With r2SCAN, we obtain for Cs₅F₄H (space group C2/m, no. 12) an E_f of -2.34 eV/atom.
With r2SCAN, we obtain for omega-Zr (space group P6/mmm) an electronic DOS in a window of about ±0.2 eV centered on the Fermi energy of 0.913 states/eV per atom and an average Fermi velocity of 3.370 10⁵ m/s.
Calculations on Cd₅Hg₂S₆Se (space group Imm2, no. 44) (-2% [100] uniaxial strain) with HSE06 yield a cell length a of 4.112 Å, a unit-cell parameter b of 4.193 Å, a c lattice constant of 42.12 Å, a density of 5.646 g cm⁻³, an average distance from each atom to its closest neighbor of 2.555 Å and a minimum distance from Se to its nearest neighbors of 2.636 Å.
With WC, we obtain for Sc2HfN3 (space group P-3m1) (remark: doubtful: it includes the strain energy of another functional's geometry) an E_f of -2.35 eV/atom.
With BEEF-vdW, we obtain for CuRh (space group R-3m, no. 166) (using the PtCu cell parameters) a near-EF spin polarization of -25.65 % and a maximum spin magnetic moment on a single atom of 0.404 μB.
Calculations on AgGa₃Sc₂ (space group Pmm2, no. 25) with PBEsol yield a bulk modulus K of 94 GPa.
Calculations on Ag₂InNi (space group I4/mmm, no. 139) (using the AuAg₂In cell parameters) with MACE-MPA-0 (machine-learned potential) (remark: without LO-TO splitting) yield an ω_max(Γ) of 120 cm-1.
With rigid-ion Morse (force field), we obtain for BaCa₂O₄Sr (space group Cmmm, no. 65) a Debye temperature derived from elastic moduli of 399.1 K.
With DD-PBE0, we obtain for BiRbSTe (space group R3m, no. 160) a calculated E_gap of 2.00 eV.
Calculations on chalcopyrite AgInSe2 (space group I-42d) (-3% uniaxial strain along [110]) with HSE06 yield a mean lateral strain ε_lat of 1.046 %.
With r2SCAN, we obtain for MoRuTaV (space group P4mm, no. 99) (+1.5% biaxial strain parallel to (100), zero out-of-plane strain) (remark: without LO-TO splitting) an ω_max(Γ) of 297 cm-1.
With SevenNet-0 (machine-learned potential), we obtain for Al₃AsGaPSb₂ (space group Amm2, no. 38) an isotropic shear modulus μ (Hill approximation) of 20.63 GPa, a VRH-averaged elastic modulus E of 55.03 GPa, a maximum phonon frequency at Γ (simulation cell) of 352.2 cm-1, a mixing enthalpy with respect to Amm2 Ga₄PAsSb₂ and Amm2 Al₄PAsSb₂ of -2.038 meV per atom, a Poisson's ratio (Voigt–Reuss–Hill average) of 0.334 and a Vickers hardness HV from an empirical formula of 3.115 GPa.
With AK13, we obtain for Al₂CS (space group P-4m2, no. 115) (at 4.5 GPa) a calculated E_gap of 1.17 eV.
Calculations on CdSeTe₂Zn₂ (space group P3m1, no. 156) with r2SCAN yield a cell length a of 4.312 Å, a c lattice constant of 10.68 Å, a density of 5.575 g cm⁻³ and an average distance from each atom to its closest neighbor of 2.589 Å.
With PET-OMat-S (machine-learned potential), we obtain for Ba₂CaMg₆Sb₆ (space group P-31m, no. 162) a bulk modulus K of 37 GPa.
With HISS+SOC, we obtain for SrPdAg4 (space group P-6m2) an electronic DOS in a window of about ±0.2 eV centered on the Fermi energy of 0.259 states/eV per atom.
With PBEsol, we obtain for InMg₂ (space group Pmmn, no. 59) a cell length a of 3.366 Å, a unit-cell parameter b of 4.847 Å, a c lattice constant of 8.276 Å, a density of 4.020 g cm⁻³ and an average distance from each atom to its closest neighbor of 2.941 Å.
With PET-OMat-S (machine-learned potential), we obtain for Hf3SeS (space group Cmcm) (remark: without LO-TO splitting) an ω_max(Γ) of 271 cm-1.
With HSE06, we obtain for N₆Ti₂Y₃Zr (space group C2/m, no. 12) an electronic DOS in a window of about ±0.4 eV centered on the Fermi energy of 0.248 states/eV per atom, a maximum phonon frequency at Γ (simulation cell) of 611.1 cm-1 and a mixing enthalpy with respect to R-3m YTiN₂ and R-3m YZrN₂ of 16.93 meV per atom.
Calculations on Cu₆SbY (space group P4/mmm, no. 123) with HSE06 yield a calculated E_gap of 0.00 eV.
With SevenNet-l3i5 (machine-learned potential), we obtain for NiPt₂Si₆ (space group P-3m1, no. 164) an E_f of -0.42 eV/atom.
With r²SCAN+D3(BJ), we obtain for F₃H₂P (space group Cmcm, no. 63) (at 2 GPa) (remark: doubtful: it relaxed to a cell whose proportions differ from the given one's by over 8%) an average volume per atom of 10.1 Å^3/atom.
Calculations on Cd₃Ir₂Pd (space group Cmmm, no. 65) with HSE06 yield a lowest optical phonon frequency at Γ (imaginary shown as negative) of 12.90 cm-1.
With PET-OMat-S (machine-learned potential), we obtain for TiNi4Ga (space group F-43m) an isotropic shear modulus μ (Hill approximation) of 76.01 GPa, a VRH-averaged elastic modulus E of 199.6 GPa, an elastic stiffness coefficient c11 of 244.9 GPa, an elastic stiffness coefficient c12 of 144.2 GPa, an elastic stiffness coefficient c44 of 100.2 GPa and a Poisson's ratio (Voigt–Reuss–Hill average) of 0.313.
With vdW-DF3-opt2, we obtain for Ge₄HfTa₂V₄Zr (space group I4mm, no. 107) an average volume per atom of 15.7 Å^3/atom.
With HSE06, we obtain for WZ gallium arsenide a calculated E_gap of 1.29 eV. As measured, GaAs (F-43m) has a band gap of 1.42 eV (300 K, bulk).
Calculations on F₇RbSc₂ (space group Cmmm, no. 65) with PBEsol yield a Debye temperature derived from elastic moduli of 459.6 K.
Calculations on PbTa₂ (space group I4/mmm, no. 139) with PBEsol yield an average volume per atom of 19.4 Å^3/atom.
Calculations on Mo2RuNi (space group P4/mmm) with PBEsol (remark: without LO-TO splitting) yield an ω_max(Γ) of 242 cm-1.
With PBEsol, we obtain for Al₃Ga₂InN₆ (space group P3m1, no. 156) an E_f of -0.87 eV/atom.
Calculations on Rh2GaSi2 (space group C2/m) with HSE06 yield a calculated E_gap of 0.00 eV.
With PBEsol+DMFT, we obtain for CuNi₂Sn (space group P4/mmm, no. 123) a largest screened d-shell local moment in the paramagnetic phase of 0.064 μB, a maximum instantaneous local moment of a d shell of 0.964 μB and a quasiparticle mass enhancement 1/Z of 1.319.